formula, system, method, remark, result
indium arsenide, Li at an interstitial site (Li_i), r2SCAN+rVV10 with HSE06 band edges + a hydrogenic model with r2SCAN's band mass, "a lower state may be missing; spin-orbit coupling matters here, and is left out; this method missed its lab check", E(+/0) - E_VBM 0.42 eV; donor ionization energy (+/0) 0.00 eV
amorphous SiO2 with 4.1 OH per nm², "intact adsorbed acetone, coverage 0.69 per nm²", r2SCAN on r2SCAN+rVV10 geometries, "one small patch, and a learned potential made the glass; the surface is metastable, as it has a lower form; at best metastable, as a reacted form is lower", E_vac(with adsorbate) − E_vac(without adsorbate) 0.07 eV